Calculated properties

| formula | space group | case | method | strain along the (110) plane normal [%] |
|---|---|---|---|---|
| TiZrBa2O6 | P4/mmm | (110) in-plane biaxial strain of -0.5% | GGA-PBE | 0.319 |
| TiZrN2 | P4/mmm | (110) in-plane biaxial strain of +0.5% | GGA-PBEsol | -0.183 |